V_Ni-V_Si divacancy in nickel monosilicide [Pnma] was studied in GGA-PBEsol (remark: the same calculation in r2SCAN missed its lab check on diffusion in compounds; the path runs obliquely to this direction), where its migration energy along a equals 1.02 eV and its diffusion activation energy Q along the a axis, defect formation plus migration, stoichiometric composition at 300 °C equals 3.60 eV.
transport of a substitutional P atom with an accompanying vacancy on the Ru sublattice along the Σ3 (111)[1-10] symmetric tilt grain boundary of CsCl-prototype RuAl was studied in r²SCAN (remark: not checked against measurements; the defect's lowest form includes an antisite, and might come apart; a path might leave an antisite behind), where its migration barrier along [1-10] equals 2.15 eV and its migration barrier along [11-2] equals 2.15 eV.
Diffusion of interstitial indium in N₂TaTi [I4₁/amd] (an ordered alloy) was studied in PBEsol on r2SCAN geometries (remark: not checked against measurements), where its migration energy along [100] equals 1.76 eV, its 3D migration barrier equals 2.42 eV, its transition-state solution energy of In, highest saddle, vs. elemental bulk In equals 14.77 eV, its energy of the true interstitial relative to the lowest-energy configuration, in which it occupies a host site equals 0.28 eV and its E_m for the direct interstitial mechanism, solute never residing on a host site equals 1.82 eV.
Si migration by the vacancy mechanism in Ni2Al3 [P-3m1] (on Al's site, paired with a vacancy of Al) was studied in r²SCAN (remark: not checked against measurements; activation energies built on it missed their lab check), where its in-plane migration barrier, (001) plane equals 1.18 eV, its upper limit on the migration energy for diffusion in all three dimensions equals 1.27 eV and its highest transition-state energy among the impurity hops, referenced to the ground-state impurity–vacancy complex equals 1.18 eV.
Within GGA-PBEsol, diffusion of the pair of substitutional Nb and a vacancy on Ni sites along the Σ5 (310)[001] symmetric tilt grain boundary in CsCl-type NiAl (remark: not checked against measurements; a lower path may exist) is found to have a migration barrier along [001] of 2.17 eV, a migration barrier along [1-30] of 4.64 eV, an excess migration barrier over bulk for the easiest direction of -0.44 eV and a migration barrier in the easiest direction minus the bulk's, plus the segregation energy of -2.65 eV.
diffusion of the Si vacancy along the coincidence interface of B20 CoSi(001) with Ta-terminated WC-type TaN(0001) (matched at 8:21 surface cells, rotated by 0°, TaN strained by -0.5% and -1.5%) was studied in r²SCAN (remark: this method missed its lab check; an idealized interface; the host has moments that may be an artifact; not relaxed in its magnetic state; r2SCAN probably overstates its magnetism; the interface was relaxed in a higher electronic state), where its migration barrier along [100] equals 2.02 eV, its migration barrier along [010] equals 2.02 eV, its excess migration barrier over bulk for the easiest direction equals 0.95 eV and its migration barrier in the easiest direction minus the bulk's, plus the segregation energy equals -0.58 eV.
Within optB86b-vdW on r2SCAN geometries, vanadium diffusion via vacancies in trinickel silicide [Pm-3m] (on Ni's site, paired with a vacancy of Ni) (remark: not checked against measurements; an upper bound; activation energies built on it missed their lab check) is found to have a 3D migration barrier of 0.90 eV and a highest transition-state energy among the impurity hops, referenced to the ground-state impurity–vacancy complex of 0.52 eV.
Within RPBE on r2SCAN geometries, lithium diffusion via vacancies in elemental tantalum [Im-3m] (on Ta's site, paired with a vacancy of Ta) (remark: not checked against measurements) is found to have a 3D migration barrier of 0.80 eV, a highest transition-state energy among the impurity hops, referenced to the ground-state impurity–vacancy complex of 0.38 eV and a vacancy–solute binding energy, positive for attraction of 0.25 eV.
Ni migration by the vacancy mechanism in IrSi [Pnma] (on Ir's site, paired with a vacancy of Ir, axes b < a < c) was studied in r²SCAN (remark: not checked against measurements; an upper bound; activation energies built on it missed their lab check), where its migration energy along [010] equals 3.03 eV, its upper limit of the migration energy within the (100) plane equals 3.08 eV, its upper limit on the migration energy for diffusion in all three dimensions equals 3.20 eV and its highest transition-state energy among the impurity hops, referenced to the ground-state impurity–vacancy complex equals 2.52 eV.
diffusion of the W vacancy along the (112)[1-10] symmetric tilt grain boundary in C11b WSi2 was studied in GGA-PBEsol (remark: not checked against measurements; may depend on the cell's width), where its migration barrier along [11-1] equals 3.65 eV, its excess migration barrier over bulk for the easiest direction equals -2.38 eV and its migration barrier in the easiest direction minus the bulk's, plus the segregation energy equals -3.26 eV.
Within RPBE on r2SCAN geometries, lanthanum diffusion via vacancies in dititanium nitride [P4₂/mnm] (on Ti's site, paired with a vacancy of Ti) (remark: not checked against measurements; activation energies built on it missed their lab check) is found to have a migration energy along [001] of 3.15 eV, an upper limit on the migration energy for diffusion in all three dimensions of 3.55 eV and a highest transition-state energy among the impurity hops, referenced to the ground-state impurity–vacancy complex of 3.15 eV.
Within PBEsol on r2SCAN geometries, diffusion of interstitial lithium in ruthenium monosilicide [Pm-3m] (remark: not checked against measurements) is found to have a 3D migration barrier of 0.20 eV, a transition-state solution energy of Li, highest saddle, vs. elemental bulk Li of 5.44 eV, an energy of the true interstitial relative to the lowest-energy configuration, in which it occupies a host site of 0.20 eV and an E_m for the direct interstitial mechanism, solute never residing on a host site of 0.15 eV.
Within r²SCAN, diffusion of interstitial beryllium in CNTi₂ [I4₁/amd] (an ordered alloy) (remark: not checked against measurements) is found to have a migration energy along [100] of 1.78 eV, a 3D migration barrier of 1.92 eV and a transition-state solution energy of Be, highest saddle, vs. elemental bulk Be of 5.24 eV.
Diffusion of interstitial bromine in alpha-quartz germanium(IV) oxide (path: the lowest for long-range travel along one line, charge -1) was studied in HSE (remark: not checked against measurements), where its E_m equals 0.09 eV.
diffusion of the pair of substitutional As and a vacancy on Si sites along the (103)[010] symmetric tilt grain boundary in C11b MoSi2 was studied in GGA-PBEsol (remark: not checked against measurements), where its migration barrier along [010] equals 1.62 eV, its migration barrier along [-301] equals 2.15 eV, its excess migration barrier over bulk for the easiest direction equals 0.71 eV and its migration barrier in the easiest direction minus the bulk's, plus the segregation energy equals -0.64 eV.
Hafnium diffusion via vacancies in AlNTi₂ [P6₃/mmc] (on Al's site, paired with a vacancy of Al) was studied in r²SCAN (remark: not checked against measurements; an upper bound; activation energies built on it missed their lab check), where its in-plane migration barrier, (001) plane equals 0.88 eV and its highest transition-state energy among the impurity hops, referenced to the ground-state impurity–vacancy complex equals 0.64 eV.
Within RPBE on r2SCAN geometries, Pt migration by the vacancy mechanism in RhAl [Pm-3m] (on Al's site, paired with a vacancy of Al) (remark: not checked against measurements; an upper bound; activation energies built on it missed their lab check) is found to have a 3D migration barrier of 2.29 eV and a highest transition-state energy among the impurity hops, referenced to the ground-state impurity–vacancy complex of 1.39 eV.
Diffusion of interstitial nickel in N₅Ta₄ [I4/m] was studied in r²SCAN (remark: not checked against measurements), where its migration energy along [001] equals 4.83 eV, its upper limit on the migration energy for diffusion in all three dimensions equals 4.86 eV and its transition-state solution energy of Ni, highest saddle, vs. elemental bulk Ni equals 7.01 eV.
Diffusion of interstitial zinc in zirconium boride [P6/mmm] was studied in PBEsol on r2SCAN geometries (remark: not checked against measurements), where its migration energy along [001] equals 3.26 eV, its upper limit on the migration energy for diffusion in all three dimensions equals 3.27 eV, its energy of the true interstitial relative to the lowest-energy configuration, in which it occupies a host site equals 3.05 eV and its E_m for the direct interstitial mechanism, solute never residing on a host site equals 0.21 eV.
Within r²SCAN, diffusion of interstitial antimony in tungsten hemicarbide [P-31m] (remark: not checked against measurements; a lower, disordered structure isn't counted) is found to have an in-plane migration barrier, (001) plane of 0.83 eV, an upper limit on the migration energy for diffusion in all three dimensions of 2.95 eV and a transition-state solution energy of Sb, highest saddle, vs. elemental bulk Sb of 9.37 eV.
Gold vacancy diffusion in gold [Fm-3m] (self-diffusion) was studied in r²SCAN (remark: not checked against measurements), where its 3D migration barrier equals 0.51 eV.
Diffusion of interstitial scandium in tungsten mononitride [Pm-3m] was studied in optB86b-vdW on r2SCAN geometries (remark: not checked against measurements; a structure wasn't relaxed in its final electronic state; a lower path may be missing), where its 3D migration barrier equals 7.22 eV and its transition-state solution energy of Sc, highest saddle, vs. elemental bulk Sc equals 4.45 eV.
Within HSE, B migration by the interstitial mechanism in zinc-blende ZnS [F-43m] (path: the lowest for long-range travel, charge +3) (remark: not checked against measurements) is found to have an E_m of 1.38 eV.
Within PBEsol on r2SCAN geometries, Hf migration by the vacancy mechanism in Nb [Im-3m] (on Nb's site, paired with a vacancy of Nb) (remark: not checked against measurements) is found to have a 3D migration barrier of 0.65 eV, a highest transition-state energy among the impurity hops, referenced to the ground-state impurity–vacancy complex of 0.40 eV and a vacancy–solute binding energy, positive for attraction of 0.36 eV.
Diffusion of interstitial silver in vanadium aluminium carbide [P6₃/mmc] was studied in RPBE on r2SCAN geometries (remark: not checked against measurements), where its in-plane migration barrier, (001) plane equals 0.24 eV, its upper limit on the migration energy for diffusion in all three dimensions equals 7.42 eV and its transition-state solution energy of Ag, highest saddle, vs. elemental bulk Ag equals 4.00 eV.
diffusion of the pair of substitutional S and a vacancy on Si sites along the coincidence interface of Si-terminated CoSi2(111) with Ta-terminated WC-type TaN(0001) (matched at 7:12 surface cells, rotated by 10.9°, TaN strained by -2.2% and -2.2%) was studied in RPBE (remark: the same calculation in r2SCAN missed its lab check; an idealized interface), where its migration barrier along [-101] equals 2.47 eV, its migration barrier along [1-21] equals 2.47 eV, its excess migration barrier over bulk for the easiest direction equals 0.74 eV and its migration barrier in the easiest direction minus the bulk's, plus the segregation energy equals -0.84 eV.
Within PBEsol on r2SCAN geometries, diffusion of interstitial iron in titanium [P6₃/mmc] (remark: not checked against measurements; activation energies built on it missed their lab check) is found to have a migration energy along [001] of 0.13 eV and an upper limit on the migration energy for diffusion in all three dimensions of 0.37 eV.
Within GGA-PBEsol, diffusion of the B interstitial or interstitialcy along the Σ3 (111)[1-10] symmetric tilt grain boundary in diamond-cubic Si (charge 0) (remark: not checked against measurements; a filled level lies in the conduction band, so the defect's own charge may not be the cell's) is found to have a migration barrier along [1-10] of 0.94 eV, a migration barrier along [11-2] of 0.94 eV, an excess migration barrier over bulk for the easiest direction of 0.22 eV and a migration barrier in the easiest direction minus the bulk's, plus the segregation energy of -0.02 eV.
Within PBEsol on r2SCAN geometries, Ir migration by the vacancy mechanism in Zr [P63/mmc] (on Zr's site, paired with a vacancy of Zr) (remark: not checked against measurements) is found to have an in-plane migration barrier, (001) plane of 1.08 eV, an upper limit on the migration energy for diffusion in all three dimensions of 1.15 eV, a highest transition-state energy among the impurity hops, referenced to the ground-state impurity–vacancy complex of 1.08 eV and a vacancy–solute binding energy, positive for attraction of 0.31 eV.
Within PBEsol on r2SCAN geometries, zirconium diffusion via vacancies in AlMo₃ [Pm-3n] (on Mo's site, paired with a vacancy of Mo) (remark: not checked against measurements; an upper bound; activation energies built on it missed their lab check) is found to have a 3D migration barrier of 3.96 eV and a highest transition-state energy among the impurity hops, referenced to the ground-state impurity–vacancy complex of 3.23 eV.
Within RPBE on r2SCAN geometries, molybdenum diffusion via vacancies in vanadium(III) nitride [P-6m2] (on V's site, paired with a vacancy of V) (remark: not checked against measurements; activation energies built on it missed their lab check) is found to have a migration energy along [001] of 2.81 eV, an upper limit on the migration energy for diffusion in all three dimensions of 3.61 eV and a highest transition-state energy among the impurity hops, referenced to the ground-state impurity–vacancy complex of 2.81 eV.
Within r²SCAN, diffusion of interstitial phosphorus in cubic scandium sesquioxide [Ia-3] (path: the lowest for long-range travel, charge -1) (remark: not checked against measurements) is found to have an E_m of 1.21 eV.